Computed values

When cubic TiMnRuIr intermetallic (space group F-43m, no. 216) is calculated with r2SCAN, the average volume of titanium atoms by Bader partitioning is 8.7 Å³, the average volume of manganese atoms by Bader partitioning is 10.1 Å³, the average volume of ruthenium atoms by Bader partitioning is 17.5 Å³ and the average volume of iridium atoms by Bader partitioning is 20.6 Å³. When rhombohedral Tl2CaMnCl6 (thallium calcium manganese chloride) (space group R-3, no. 148) is calculated with r²SCAN+U+rVV10, the average volume of thallium atoms by Bader partitioning is 31.8 Å³, the average volume of calcium atoms by Bader partitioning is 12.7 Å³, the average volume of manganese atoms by Bader partitioning is 11.0 Å³ and the average volume of chlorine atoms by Bader partitioning is 30.1 Å³. We ran r²SCAN+rVV10 on trigonal Y2CBr2 (space group P-3m1, no. 164) and found that its average volume of yttrium atoms by Bader partitioning is 14.4 Å³, its average volume of carbon atoms by Bader partitioning is 21.5 Å³ and its average volume of bromine atoms by Bader partitioning is 34.0 Å³. When CsNaPtBr6 (space group P312) is calculated with r²SCAN+rVV10, the average volume of cesium atoms by Bader partitioning is 39.6 Å³, the average volume of sodium atoms by Bader partitioning is 9.3 Å³, the average volume of platinum atoms by Bader partitioning is 16.1 Å³ and the average volume of bromine atoms by Bader partitioning is 38.7 Å³. When tetragonal Cs3SiF7 (space group P4/mbm, no. 127) is calculated with r2SCAN, the average volume of cesium atoms by Bader partitioning is 34.2 Å³, the average volume of silicon atoms by Bader partitioning is 2.3 Å³ and the average volume of fluorine atoms by Bader partitioning is 15.1 Å³. When Ag2MgAsSe4 (space group I-4) is calculated with r²SCAN+rVV10, the average volume of silver atoms by Bader partitioning is 23.6 Å³, the average volume of magnesium atoms by Bader partitioning is 7.0 Å³, the average volume of arsenic atoms by Bader partitioning is 20.7 Å³ and the average volume of selenium atoms by Bader partitioning is 33.7 Å³. We ran r2SCAN on BaSrB12 (space group Fm-3m) and found that its average volume of barium atoms by Bader partitioning is 21.5 Å³, its average volume of strontium atoms by Bader partitioning is 17.0 Å³ and its average volume of boron atoms by Bader partitioning is 9.4 Å³. When tetragonal HfRhIrIn intermetallic (space group I-4m2, no. 119) is calculated with r2SCAN, the average volume of hafnium atoms by Bader partitioning is 12.3 Å³, the average volume of rhodium atoms by Bader partitioning is 18.2 Å³, the average volume of iridium atoms by Bader partitioning is 21.5 Å³ and the average volume of indium atoms by Bader partitioning is 14.9 Å³. We ran r²SCAN+U on tetragonal SrLaMnO4 (strontium lanthanum manganese oxide) (space group I4mm, no. 107) and found that its average volume of strontium atoms by Bader partitioning is 15.9 Å³, its average volume of lanthanum atoms by Bader partitioning is 18.2 Å³, its average volume of manganese atoms by Bader partitioning is 7.5 Å³ and its average volume of oxygen atoms by Bader partitioning is 13.2 Å³. We ran r2SCAN on rhombohedral La4Ru2Zn intermetallic (space group R-3m, no. 166) and found that its average volume of lanthanum atoms by Bader partitioning is 26.5 Å³, its average volume of ruthenium atoms by Bader partitioning is 31.8 Å³ and its average volume of zinc atoms by Bader partitioning is 24.0 Å³. When monoclinic AgZn2 intermetallic (space group Cm, no. 8) is calculated with r2SCAN, the average volume of silver atoms by Bader partitioning is 17.3 Å³ and the average volume of zinc atoms by Bader partitioning is 14.1 Å³. When trigonal Ni3AlO6 (nickel aluminum oxide) (space group P-3m1, no. 164) is calculated with r²SCAN+U, the average volume of nickel atoms by Bader partitioning is 7.4 Å³, the average volume of aluminum atoms by Bader partitioning is 3.8 Å³ and the average volume of oxygen atoms by Bader partitioning is 12.2 Å³. When monoclinic Cs6Au3HBr2 (space group C2/m, no. 12) is calculated with r²SCAN+rVV10, the average volume of cesium atoms by Bader partitioning is 41.0 Å³, the average volume of gold atoms by Bader partitioning is 50.7 Å³, the average volume of hydrogen atoms by Bader partitioning is 24.7 Å³ and the average volume of bromine atoms by Bader partitioning is 47.1 Å³. When monoclinic Y8RuIn2 intermetallic (space group C2/m, no. 12) is calculated with r2SCAN, the average volume of yttrium atoms by Bader partitioning is 21.7 Å³, the average volume of ruthenium atoms by Bader partitioning is 44.2 Å³ and the average volume of indium atoms by Bader partitioning is 45.9 Å³. We ran r2SCAN on Ni2InAs (space group Pbcm) and found that its average volume of nickel atoms by Bader partitioning is 12.7 Å³, its average volume of indium atoms by Bader partitioning is 18.7 Å³ and its average volume of arsenic atoms by Bader partitioning is 17.4 Å³. We ran r2SCAN on tetragonal BiHfNbO6 (bismuth hafnium niobium oxide) (space group P4_2nm, no. 102) and found that its average volume of bismuth atoms by Bader partitioning is 17.2 Å³, its average volume of hafnium atoms by Bader partitioning is 10.3 Å³, its average volume of niobium atoms by Bader partitioning is 9.2 Å³ and its average volume of oxygen atoms by Bader partitioning is 14.1 Å³. We ran r2SCAN on hexagonal YCo2Ga3 intermetallic (space group P6/mmm, no. 191) and found that its average volume of yttrium atoms by Bader partitioning is 15.7 Å³, its average volume of cobalt atoms by Bader partitioning is 14.4 Å³ and its average volume of gallium atoms by Bader partitioning is 16.2 Å³. We ran r2SCAN on La6CoIrIn2 (space group I4/mmm) and found that its average volume of lanthanum atoms by Bader partitioning is 27.5 Å³, its average volume of cobalt atoms by Bader partitioning is 20.7 Å³, its average volume of iridium atoms by Bader partitioning is 29.7 Å³ and its average volume of indium atoms by Bader partitioning is 53.6 Å³. When Tl3AgF6 (space group C2/m) is calculated with r2SCAN, the average volume of thallium atoms by Bader partitioning is 24.0 Å³, the average volume of silver atoms by Bader partitioning is 18.4 Å³ and the average volume of fluorine atoms by Bader partitioning is 14.6 Å³. We ran r2SCAN on orthorhombic Na2CdGeF8 (space group Cmmm, no. 65) and found that its average volume of sodium atoms by Bader partitioning is 8.1 Å³, its average volume of cadmium atoms by Bader partitioning is 16.2 Å³, its average volume of germanium atoms by Bader partitioning is 5.4 Å³ and its average volume of fluorine atoms by Bader partitioning is 15.7 Å³. We ran r²SCAN+rVV10 on orthorhombic SrInBi intermetallic (space group Pnma, no. 62) and found that its average volume of strontium atoms by Bader partitioning is 22.2 Å³, its average volume of indium atoms by Bader partitioning is 31.5 Å³ and its average volume of bismuth atoms by Bader partitioning is 50.2 Å³. We ran r2SCAN on monoclinic CaPt3In6 intermetallic (space group P2_1/m, no. 11) and found that its average volume of calcium atoms by Bader partitioning is 14.0 Å³, its average volume of platinum atoms by Bader partitioning is 26.3 Å³ and its average volume of indium atoms by Bader partitioning is 21.1 Å³. We ran r2SCAN on tetragonal Co3RuIr4 intermetallic (space group P4/mmm, no. 123) and found that its average volume of cobalt atoms by Bader partitioning is 9.6 Å³, its average volume of ruthenium atoms by Bader partitioning is 12.5 Å³ and its average volume of iridium atoms by Bader partitioning is 15.6 Å³. We ran r2SCAN on Mg8Rh2Ir (space group C2/m) and found that its average volume of magnesium atoms by Bader partitioning is 6.6 Å³, its average volume of rhodium atoms by Bader partitioning is 43.2 Å³ and its average volume of iridium atoms by Bader partitioning is 49.5 Å³. When triclinic Ti4GeSi7 (space group P-1, no. 2) is calculated with r2SCAN, the average volume of titanium atoms by Bader partitioning is 9.9 Å³, the average volume of germanium atoms by Bader partitioning is 18.0 Å³ and the average volume of silicon atoms by Bader partitioning is 16.5 Å³. When trigonal Cs2LaCeS4 (cesium lanthanum cerium sulfide) (space group P-3m1, no. 164) is calculated with r²SCAN+rVV10, the average volume of cesium atoms by Bader partitioning is 37.5 Å³, the average volume of lanthanum atoms by Bader partitioning is 21.5 Å³, the average volume of cerium atoms by Bader partitioning is 21.0 Å³ and the average volume of sulfur atoms by Bader partitioning is 34.3 Å³. When tetragonal Fr3RbS2 (francium rubidium sulfide) (space group P-4m2, no. 115) is calculated with r²SCAN+rVV10, the average volume of francium atoms by Bader partitioning is 44.2 Å³, the average volume of rubidium atoms by Bader partitioning is 31.1 Å³ and the average volume of sulfur atoms by Bader partitioning is 43.3 Å³. When tetragonal Fr2PdBr5 (francium palladium bromide) (space group P4/mmm, no. 123) is calculated with r²SCAN+rVV10, the average volume of francium atoms by Bader partitioning is 41.7 Å³, the average volume of palladium atoms by Bader partitioning is 15.2 Å³ and the average volume of bromine atoms by Bader partitioning is 35.7 Å³. When tetragonal Rh4CuIn3 intermetallic (space group P4/mmm, no. 123) is calculated with r2SCAN, the average volume of rhodium atoms by Bader partitioning is 17.3 Å³, the average volume of copper atoms by Bader partitioning is 11.8 Å³ and the average volume of indium atoms by Bader partitioning is 14.3 Å³. We ran r²SCAN+rVV10 on monoclinic Rb3ZrSe3 (rubidium zirconium selenide) (space group C2/m, no. 12) and found that its average volume of rubidium atoms by Bader partitioning is 31.0 Å³, its average volume of zirconium atoms by Bader partitioning is 18.6 Å³ and its average volume of selenium atoms by Bader partitioning is 47.7 Å³. We ran r²SCAN+rVV10 on cubic Rb2NaTmCl6 (rubidium sodium thulium chloride) (space group Fm-3m, no. 225) and found that its average volume of rubidium atoms by Bader partitioning is 30.4 Å³, its average volume of sodium atoms by Bader partitioning is 8.2 Å³, its average volume of thulium atoms by Bader partitioning is 13.3 Å³ and its average volume of chlorine atoms by Bader partitioning is 34.0 Å³. We ran r2SCAN on trigonal Sr3CaAl8 intermetallic (space group P3m1, no. 156) and found that its average volume of strontium atoms by Bader partitioning is 19.5 Å³, its average volume of calcium atoms by Bader partitioning is 15.2 Å³ and its average volume of aluminum atoms by Bader partitioning is 25.5 Å³.